Task: estimate the r2SCAN meta-GGA result for nitrogen vacancy (V_N) in the vicinity of the Si4O5N2/Si(001) interface (in a-Si4O5N2 3.0 Å from interface 2, at a site bound to 3 Si, Fermi energy at the Si valence-band edge, against the isolated N2 molecule) (remark: one site in one model; the defect moves or rebonds away from this site; its rebonding leaves an atom further out short of a bond; not checked against measurements).
Answer: formation energy of the defect with charge q = 0 3.43 eV and formation energy of the defect with charge q = -1 3.80 eV

Task: estimate the r2SCAN+rVV10//rev-vdW-DF2 result for incoming N atom adsorbed on Ir(111) with 2.9 PF3 per nm² already on the surface (1.03 nm² of surface per periodic cell) (remark: the same calculation in rev-vdW-DF2 missed its lab check on clean surfaces).
Answer: formation energy relative to NH3(g) and H2(g) 0.62 eV and change in E_ads with respect to the pristine surface (positive = less strongly bound) 0.10 eV

Task: estimate the HSE06 hybrid DFT result for O interstitial (O_i) near the interface, o-HfO2(100) on a-SiO2 (1.2 Å into the amorphous SiO2 from interface 1, bonded to 2 O at charge +2, bonded to 1 Hf + 1 Si at charge -2, Fermi level at the VBM of orthorhombic HfO2, against O2 molecules) (remark: one site in one model; includes a wider rearrangement of the stack; the defect moves or rebonds away from this site; its depth differs with its charge; not checked against measurements).
Answer: formation energy of the defect with charge q = +2 -1.61 eV and formation energy of the defect with charge q = +1 -0.84 eV

Task: estimate the HSE06 hybrid DFT result for Ga_Si near the SiO2/Si3N4 interface (1.1 Å into the amorphous SiO2 from interface 2, at a site bonded to 1 N + 3 O, Fermi level at the VBM of amorphous Si3N4, against α-Ga and Si) (remark: one site in one model; a hybrid's energy for a metal is a doubtful reference; not checked against measurements).
Answer: formation energy of the defect with charge q = 0 4.41 eV and formation energy of the defect with charge q = -1 4.54 eV

Q: What does HSE06 hybrid DFT give for interstitial H in the GeO2/Ge(110) interface region (4.8 Å into the amorphous GeO2 from interface 2, bonded to 1 O at charge +1, bonded to 1 O at charge -1, Fermi level at the VBM of Ge, against H2 molecules) (remark: one site in one model; the H stays a proton, with its electrons on the stack's own atoms; not checked against measurements)?
A: The formation energy of the defect with charge q = 0 is 1.22 eV.

Task: estimate the r2SCAN+rVV10//rev-vdW-DF2 result for BH2 adsorbed on Ru(0001) precovered with 3.1 Me-amd per nm² (1.59 nm² cell, Me-amd: N,N'-dimethylacetamidinate) (remark: the same calculation in rev-vdW-DF2 missed its lab check on clean surfaces).
Answer: formation energy relative to BH3(g) and H2(g) -2.21 eV

Task: estimate the HISS result for a Si vacancy near the interface of nitrided SiO2 on Si0.75Ge0.25(110) strained to Si (d = 2.7 Å from interface 1 into Si0.75Ge0.25, Ge_2Si_2 coordination, Fermi level at the Si0.75Ge0.25 valence-band maximum, Si reference) (remark: one site in one model; a nearby site is lower; a lower state of another sort isn't counted; includes a wider rearrangement of the stack; its rebonding leaves an atom further out short of a bond; not converged with the cell's size; not checked against measurements).
Answer: formation energy of the defect with charge q = +2 3.11 eV and formation energy of the defect with charge q = +1 2.90 eV

Task: estimate the RPBE//rev-vdW-DF2 result for Al(iPr-amd)Cl adsorbed on Al/Cu-terminated η2-CuAl(001) (axes b < c < a) (iPr-amd: N,N'-diisopropylacetamidinate) (remark: the same calculation in rev-vdW-DF2 missed its lab check).
Answer: formation energy E_f with respect to solid aluminum and gaseous CH4, NH3, HCl and H2 6.50 eV

Task: estimate the HSE06 hybrid DFT result for a near-interfacial B atom occupying one C site in a stack of SiO2 on the polar planes of 4H-SiC (1.3 Å into the 4H-SiC from interface 1, the Si face, (0001), of 4H-SiC against SiO2, at a site bonded to 4 Si, Fermi level at the VBM of 4H-SiC, against α-rhombohedral B and graphite) (remark: one site in one model; not checked against measurements).
Answer: formation energy of the defect with charge q = 0 2.48 eV and formation energy of the defect with charge q = -1 3.15 eV

Task: estimate the r2SCAN+rVV10//rev-vdW-DF2 result for OH adsorbed on Rh(211) precovered with 9.4 CO per nm² (1.07 nm² cell) (remark: the same calculation in rev-vdW-DF2 missed its lab check on clean surfaces; the slab's lower magnetic state isn't used).
Answer: formation energy relative to H2O(g) and H2(g) -0.18 eV and change in E_ads with respect to the pristine surface (positive = less strongly bound) 0.52 eV

Task: estimate the r2SCAN meta-GGA result for a-In-Ga-O (In:Ga = 1:5) containing an O_i defect (at a site where it rests at charge 0 as a peroxide ion, with O bonded to Ga at 1.87 Å, Ga at 2.12 Å, and O bonded to Ga at 1.89 Å, Fermi level at the conduction band minimum, against ½O2) (remark: a learned potential made the glass; not checked against measurements, and a related check on crystals missed; a single hole may be bound too weakly; one site in one model; includes a lasting rearrangement of the glass).
Answer: formation energy at charge -1 -0.30 eV

Q: What does r2SCAN meta-GGA give for Ge_Ga defect near the interface between amorphous Al2O3 and the amorphous InGa3Zn2O8 beneath it (0.6 Å into the amorphous InGa3Zn2O8 from interface 1, at a site bonded to 4 O, Fermi level at the VBM of amorphous InGa3Zn2O8, against Ge and α-Ga) (remark: one site in one model; not checked against measurements)?
A: The formation energy of the defect with charge q = +1 is -0.94 eV.

Q: What does HISS give for an O vacancy near the interface of Al2SiO5 on GaN(0001) (3.3 Å into the amorphous Al2SiO5 from interface 2, the N face, (000-1), of GaN against Al2SiO5, at a site bonded to 1 Al + 1 Si, Fermi level at the VBM of GaN, against O2 molecules) (remark: one site in one model; not checked against measurements)?
A: The formation energy of the defect with charge q = 0 is 6.21 eV.

Q: What does r2SCAN+rVV10//rev-vdW-DF2 give for CH2CHCH2 adsorbed on silicon-terminated PtSi(011) (lattice axes b < a < c) with a precoverage of 15.8 Si per nm² (1.58 nm² of surface per periodic cell) (remark: the same calculation in rev-vdW-DF2 missed its lab check on clean surfaces; the surface itself rearranges; the search may have missed a lower arrangement of the layer)?
A: The formation energy relative to CH4(g) and H2(g) is 1.99 eV and the change in E_ads with respect to the pristine surface (positive = less strongly bound) is 0.24 eV.

Q: What does r2SCAN meta-GGA give for an O vacancy near the interface of Hf0.5Zr0.5O2/SiO2 on Si(001) (0.6 Å into the amorphous SiO2 from interface 2, the first interface of SiO2 with Hf0.5Zr0.5O2, at a site bonded to 2 Si, Fermi level at the VBM of Si, against O2 molecules) (remark: one site in one model; not converged with the cell's size; not checked against measurements)?
A: The formation energy of the defect with charge q = +2 is 6.49 eV.

Q: What does rev-vdW-DF2 give for atomic H adsorbed on Al-terminated Al3Ti(110) precovered with 10.7 C per nm² (1.4 nm² cell) (remark: this method missed its lab check on clean surfaces; the surface itself rearranges; the layer rearranges into a lower form than its reference; the layer has a lower arrangement that the search missed; may include a further rebuilding of the surface)?
A: The formation energy relative to H2(g) is -0.66 eV and the change in E_ads with respect to the pristine surface (positive = less strongly bound) is -0.51 eV.

Q: What does r2SCAN meta-GGA give for chlorine interstitial defect in amorphous In-Ga-Zn oxide of metal composition In:Ga:Zn = 2:1:1 (at a site where it rests at charge -1 as a chloride ion, with Cl bonded to Zn at 2.42 Å, In at 2.55 Å, Zn at 2.69 Å, Fermi level at the conduction band minimum, against ½Cl2) (remark: a learned potential made the glass; not checked against measurements; one site in one model)?
A: The formation energy at charge -1 is -1.02 eV.

Q: What does r2SCAN meta-GGA give for oxygen vacancy (V_O) in the vicinity of the HfO2/Ge(001) interface (1.1 Å into the amorphous HfO2 from interface 2, the lower (001) face of Ge against HfO2, at a site bonded to 1 Ge + 1 Hf, Fermi level at the VBM of Ge, against O2 molecules) (remark: one site in one model; not checked against measurements)?
A: The formation energy of the defect with charge q = -1 is 4.71 eV.

Task: estimate the HSE06+D3(BJ) result for the S_O substitutional defect near the interface of amorphous HfO2 on 1L MoS2 (1.4 Å into the amorphous HfO2 from interface 2, at a site bonded to 4 Hf, Fermi level at the VBM of monolayer MoS2, against orthorhombic S8 and O2 molecules) (remark: one site in one model; includes a wider rearrangement of the stack; not checked against measurements).
Answer: formation energy of the defect with charge q = +1 2.78 eV and formation energy of the defect with charge q = 0 3.79 eV

Q: What does DD-PBE0 give for self-trapped holes (a peroxide at charge +2) in amorphous Ga-Zn oxide (Ga:Zn = 5:1) (mean value for sites at the upper valence band edge, Fermi level at E_c, measured from the defect-free film) (remark: a learned potential made the glass; not checked against measurements, and a related check on crystals missed)?
A: The formation energy at charge +2 is 6.25 eV.

Task: estimate the rev-vdW-DF2 result for Al(CH3)3F adsorbed on Al-terminated Al3Ta(110) precovered with 8.6 C per nm² (1.4 nm² cell) (remark: this method missed its lab check on clean surfaces; the surface itself rearranges; the layer rearranges into a lower form than its reference; the layer has a lower arrangement that the search missed; may include a further rebuilding of the surface).
Answer: formation energy w.r.t. Al(s) + CH4(g) + HF(g) + H2(g) -1.80 eV

Q: What does r2SCAN+rVV10//rev-vdW-DF2 give for Mo/N-terminated β-Mo2N(001) with adsorbed Mo(PF3)5 (remark: the same calculation in rev-vdW-DF2 missed its lab check; some starts fell apart, so it may be short-lived)?
A: The formation energy w.r.t. Mo(s) + HF(g) + PH3(g) + H2(g) is -13.34 eV.

Q: What does r2SCAN+rVV10//rev-vdW-DF2 give for SiH3SiHSiH3 adsorbed on the Si-terminated (111) face of C54-type TiSi2 after preadsorption of 15.4 F atoms per nm² (1.36 nm² of surface per periodic cell) (remark: the same calculation in rev-vdW-DF2 missed its lab check on clean surfaces; the surface itself rearranges; the layer rearranges into a lower form than its reference; the layer has a lower arrangement that the search missed; may include a further rebuilding of the surface)?
A: The formation energy relative to SiH4(g) and H2(g) is 0.39 eV and the change in E_ads with respect to the pristine surface (positive = less strongly bound) is 1.06 eV.

Q: What does RPBE//rev-vdW-DF2 give for incoming H atom adsorbed on Mo(321) with 12.6 NH per nm² already on the surface (1.11 nm² of surface per periodic cell) (remark: the same calculation in rev-vdW-DF2 missed its lab check on clean surfaces)?
A: The formation energy relative to H2(g) is -0.54 eV and the change in E_ads with respect to the pristine surface (positive = less strongly bound) is 0.15 eV.

Q: What does r2SCAN+rVV10//rev-vdW-DF2 give for Pt(111) with adsorbed CHCNH (remark: the same calculation in rev-vdW-DF2 missed its lab check)?
A: The E_form (ref. CH4(g), NH3(g), H2(g)) is 3.01 eV.

Task: estimate the RPBE//rev-vdW-DF2 result for WCl adsorbed on the O-precovered (14.5 nm⁻²), Si-terminated (112) surface of tetragonal WSi2 (1.24 nm² of surface per periodic cell) (remark: the same calculation in rev-vdW-DF2 missed its lab check on clean surfaces; the surface itself rearranges; the layer rearranges into a higher form than its reference, and a lower one may exist; the layer has a lower arrangement that the search missed; may include a further rebuilding of the surface).
Answer: formation energy referenced to solid W and gas-phase HCl and H2 0.58 eV and change in E_ads with respect to the pristine surface (positive = less strongly bound) 1.55 eV

Q: What does rev-vdW-DF2 give for SiH3SiHSiH3 adsorbed on the Br-precovered (6.5 nm⁻²), Si-terminated (112) surface of tetragonal MoSi2 (1.24 nm² of surface per periodic cell) (remark: this method missed its lab check on clean surfaces; the surface itself rearranges; the layer rearranges into a higher form than its reference, and a lower one may exist; the layer has a lower arrangement that the search missed)?
A: The formation energy relative to SiH4(g) and H2(g) is -0.12 eV and the change in E_ads with respect to the pristine surface (positive = less strongly bound) is 0.96 eV.

Q: What does optB88-vdW//rev-vdW-DF2 give for Rh(CO) adsorbate on RhSi(011) in the MnP structure type (axis setting b < a < c), Si-terminated and precovered with 15.2 Si atoms per nm² (1.58 nm² of surface per periodic cell) (remark: the same calculation in rev-vdW-DF2 missed its lab check on clean surfaces)?
A: The formation energy w.r.t. Rh(s) + CH4(g) + H2O(g) + H2(g) is 0.26 eV and the change in E_ads with respect to the pristine surface (positive = less strongly bound) is -0.96 eV.

Task: estimate the RPBE//rev-vdW-DF2 result for HfH(NH2)Cl adsorbed on Hf/N-terminated HfN(100) (remark: the same calculation in rev-vdW-DF2 missed its lab check).
Answer: formation energy w.r.t. Hf(s) + HCl(g) + NH3(g) + H2(g) -3.02 eV

Q: What does r2SCAN+rVV10//rev-vdW-DF2 give for CH on the Al-terminated (110) surface of D0₂₃ ZrAl3 (remark: the same calculation in rev-vdW-DF2 missed its lab check)?
A: The formation energy relative to CH4(g) and H2(g) is 1.07 eV.

Task: estimate the optB88-vdW//rev-vdW-DF2 result for cyclo-[CH2CH2CH2CH2CH] on Si-terminated Mo5Si3(110) (remark: the same calculation in rev-vdW-DF2 missed its lab check).
Answer: formation energy relative to CH4(g) and H2(g) 3.27 eV

Q: What does r2SCAN meta-GGA give for an As vacancy near the interface of pseudomorphic Al0.25Ga0.75As on GaAs(001) (6.4 Å into the GaAs from interface 1, at a site bonded to 4 Ga, Fermi level at the VBM of GaAs, against grey As) (remark: one site in one model; the defect moves or rebonds away from this site; not converged with the cell's size; not checked against measurements)?
A: The formation energy of the defect with charge q = -2 is 4.90 eV and the formation energy of the defect with charge q = -3 is 5.40 eV.